Simulation summary

[rVV10] C3H6CrN2O6 [P21/m]: enthalpy of formation = -0.54 eV atom⁻¹